DFT results

r2SCAN meta-GGA run on NbAl3 intermetallic (space group No. 139), D022 structure, under a constant hydrostatic pressure of 4 GPa, in tension along [001], other stresses relaxed, stress and strain counted from the hydrostatic state (remark: past the first instability in r2SCAN) finished: min. Nb-Al distance at max. stress (neighbors defined at zero strain) = 2.64 Å, largest separation of initially neighbouring niobium and aluminum atoms at the highest stress reached = 3.24 Å, minimum Al–Al distance at maximum stress among atoms that are neighbors in the unstrained crystal = 2.64 Å, longest Al–Al bond length at peak stress (bonds as defined in the unstrained crystal) = 3.24 Å